[HISS] MgHf2C (R3m), Cl substituting for C, 1 in 7: DOS near E_F (about ±0.4 eV) = 0.379 states/eV per atom
[DFT-r2SCAN] MgLaSn (P6₃/mmc, No. 194), point defect Sn(Mg)×, periodic cell with 36 atoms: DOS near E_F (about ±0.4 eV) = 0.348 states/eV per atom
[DFT-HSE06] HfNi₄Al₃ (P4/mmm, No. 123): DOS near E_F (about ±0.4 eV) = 0.365 states/eV per atom
[rVV10] SnPt₂SSe₅ (Cm, No. 8): DOS near E_F (about ±0.4 eV) = 0.158 states/eV per atom